{"compound": "α-cristobalite SiO2(101) with 2.4 OSiMe3 and 2.4 OH per nm²", "system": "O atom (in C5H10O2; bonded to H and C; accepting an H bond from O) of reacted tBuCOOH (turned into C6H13O2 (with CH3 from the slab, on Si)), coverage 0.61 per nm²", "method": "r2SCAN on r2SCAN+rVV10 geometries", "remark": "one of several forms of this termination; other products may be lower", "Bader charge on O in the ground state [e]": -1.20, "Q_Bader of O (final state, incl. core-hole charge) [e]": -0.77, "screening electrons gained by the adsorbate with the core hole (Bader count, which overstates charge transfer)": 0.29}
{"compound": "surface-hydroxylated m-HfO2(-111) (2.3 OH_t and 2.3 OH_br per nm²)", "system": "surface O atom (bonded to 3 Hf, and to Mo of the adsorbate; 1.5 Å below the adsorbate-free surface's top heavy atom) beside the adsorbed product of the step O-H* + MoO2Cl2 → O-MoO2Cl* + HCl, coverage 0.76 per nm²", "method": "r2SCAN on r2SCAN+rVV10 geometries", "remark": "the product may have lower forms", "Bader charge on O in the ground state [e]": -1.31, "Q_Bader of O (final state, incl. core-hole charge) [e]": -0.82}
{"compound": "hydroxylated (001) face of anatase-phase TiO2 bearing 4.7 terminal OH groups per square nanometer", "system": "surface O atom (bonded to Ti, and to Hf of the adsorbate; accepting an H bond from O; 0.2 Å above the adsorbate-free surface's top heavy atom) beside reacted HfCp(NMe2)3 (turned into C11H24HfN3 (with H from the slab, on O)), coverage 0.78 per nm²", "method": "r2SCAN on r2SCAN+rVV10 geometries", "remark": "the real surface's full reconstruction is left out; other products may be lower", "Bader charge on O in the ground state [e]": -1.15, "Q_Bader of O (final state, incl. core-hole charge) [e]": -0.73}
{"compound": "monoclinic Ga2O3", "system": "silicon-for-gallium substitution (Si(Ga)), charge +1, on the Ga site with 4 O at 1.84 to 1.87 Å, atom: O with 1 Si at 1.65 Å and 2 Ga at 1.89 to 2.07 Å, 1.7 Å from the defect", "method": "r2SCAN meta-GGA", "ground-state Bader charge of O [e]": -1.48, "Δq_Bader(O) relative to the pristine bulk [e]": -0.18}
{"compound": "hydroxylated α-Al2O3(0001) (15.3 bridging OH/nm²)", "system": "surface O atom (bonded to H and 2 Al, and to Zr of the adsorbate; donating an H bond to O; 0.1 Å above the adsorbate-free surface's top heavy atom) beside intact adsorbed Zr(NMe2)4, coverage 0.73 per nm²", "method": "r2SCAN on r2SCAN+rVV10 geometries", "Bader charge on O in the ground state [e]": -1.48, "Q_Bader of O (final state, incl. core-hole charge) [e]": -0.92}
{"compound": "hexagonal Pd2Si", "space_group": "No. 189", "system": "oxygen interstitial (O(i)), most stable site, O next to 2 Si, host Si displaced off the lattice sites", "method": "r2SCAN meta-GGA", "Bader charge on O [e]": -1.58, "O Bader volume [Å³]": 10.6}
{"compound": "hydroxylated monoclinic ZrO2(-111), with 4.5 bridging OH per nm²", "system": "surface O atom (bonded to 2 H and Zr; donating an H bond to O, donating an H bond to S; 0.6 Å above the adsorbate-free surface's top heavy atom) beside reacted H2S (split into SH (on Zr) and H (on O)), coverage 0.75 per nm²", "method": "r2SCAN on r2SCAN+rVV10 geometries", "remark": "other products may be lower", "Bader charge on O in the ground state [e]": -1.34, "Q_Bader of O (final state, incl. core-hole charge) [e]": -0.90}
{"compound": "monoclinic InGaZnO4", "space_group": "No. 10", "system": "hydrogen interstitial complexed with a magnesium-for-zinc substitution (H(i)–Mg(Zn)), Ga and Zn ordered in rows, charge +1, atom: O with 1 H at 0.97 Å, 1 Ga at 1.95 Å, 1 Mg at 2.02 Å and 1 Zn at 2.10 Å, 1.0 Å from the defect", "method": "r2SCAN meta-GGA", "ground-state Bader charge of O [e]": -1.35, "Δq_Bader(O) relative to the pristine bulk [e]": -0.05}